a 5-atom Cu cluster on Ru(0001), with a full layer of H in fcc hollows, lowest flat-lying form by r²SCAN+rVV10 → minimum Cu–Cu distance within the cluster 2.42 Å, distance to the nearest surface H atom 1.89 Å, cluster net charge from Bader analysis 0.96 e, μ_spin(cluster), Hirshfeld 0.0 Bohr magnetons, cluster/support interaction energy with the isolated cluster kept at its adsorbed geometry (positive for attraction) 7.51 eV
a 4-atom Cu cluster on α-cristobalite SiO2(101) with 4.9 Si-CH3 per nm², lowest flat-lying form by r²SCAN+rVV10 (remark: the flat form isn't level) → minimum Cu–Cu distance within the cluster 2.24 Å, distance to the nearest surface H atom 1.90 Å, cluster net charge from Bader analysis 0.09 e, μ_spin(cluster), Hirshfeld 0.0 Bohr magnetons, cluster/support interaction energy with the isolated cluster kept at its adsorbed geometry (positive for attraction) 1.17 eV
adsorbed copper cluster of 6 atoms on clean RuO2(110), most stable flat-lying geometry by PBEsol (remark: the slab's magnetism may be an artefact) → minimum Cu–Cu distance within the cluster 2.33 Å, distance to the nearest surface O atom 1.91 Å, cluster net charge from Bader analysis 1.95 e, μ_spin(cluster), Hirshfeld 0.0 Bohr magnetons, cluster/support interaction energy with the isolated cluster kept at its adsorbed geometry (positive for attraction) 9.55 eV